{"compound": "CaN4Sb4Sr3", "space_group": "No. 8", "method": "PET-OMAD-S (machine-learned potential)", "mean atomic volume [Å³/atom]": 22.6}
{"compound": "double perovskite La2NaO6Ta", "system": "+1% uniaxial strain along [100]", "method": "HSE06", "computed smallest valence-to-conduction band gap at the same k-point [eV]": 5.849}
{"compound": "monoclinic Ag2CO3", "system": "at 12 GPa", "method": "SOGGA11", "computed smallest valence-to-conduction band gap at the same k-point [eV]": 1.452}
{"compound": "SSc2", "space_group": "No. 129", "system": "+0.75% biaxial strain in the (100) plane", "method": "r2SCAN-L", "near-Fermi-level density of states (DOS, window half-width ≈ 0.2 eV) [states/eV per atom]": 0.775, "strain energy E_s [meV atom⁻¹]": 0.743, "mean in-plane stress (negative in compression) [GPa]": 0.880}
{"compound": "Ba6MgSe8Zn", "space_group": "No. 155", "method": "r²SCAN", "m_h* (harmonic average over directions) [m_e]": 0.632}
{"compound": "Ge2PbSn", "space_group": "No. 156", "method": "r²SCAN", "remark": "without LO-TO splitting", "highest optical phonon frequency at Γ [cm^-1]": 221}
{"compound": "BaCa", "space_group": "No. 59", "system": "on the lattice of BaSr", "method": "HSE06", "near-Fermi-level density of states (DOS, window half-width ≈ 0.2 eV) [states/eV per atom]": 0.955, "average Fermi velocity [10⁵ m/s]": 2.546}
{"compound": "Mg6O8Ti", "space_group": "No. 225", "method": "MS0", "E_f [eV/atom]": -2.99}
{"compound": "NaSSeY", "space_group": "No. 35", "system": "on the lattice of YAgSSe", "method": "evGW0@PBEsol", "computed E_g [eV]": 3.38}
{"compound": "CdSe", "space_group": "No. 160", "system": "-3% uniaxial strain along [1-100]", "method": "Stillinger-Weber (force field)", "remark": "without LO-TO splitting", "highest optical phonon frequency at Γ [cm^-1]": 264}
{"compound": "Pb4S3Se2Sr", "space_group": "No. 71", "method": "r2SCAN+rVV10+SOC", "mean atomic volume [Å³/atom]": 27.5}
{"compound": "Pd2TaZn", "space_group": "No. 123", "method": "MACE-MPA-0 (machine-learned potential)", "elastic stiffness c44 [GPa]": 93.53, "VRH Poisson's ratio": 0.324, "longitudinal sound speed in the polycrystalline material [km s⁻¹]": 4.536, "transverse acoustic velocity v_T in polycrystalline form [km s⁻¹]": 2.313, "θ_D from the mean sound velocity [K]": 309.5}